GePtO4 (P2/m, No. 10); DFT-PBEsol; electron effective mass m*: 2.03 m₀
Sr4P2HBr (R-3m, No. 166); DFT-PBEsol; electron effective mass m*: 0.73 m₀
CuBS2 (P21, No. 4); DFT-PBEsol; electron effective mass m*: 0.74 m₀
CdMg3STe3 (R3m); DFT-r2SCAN; electron effective mass m*: 0.21 m₀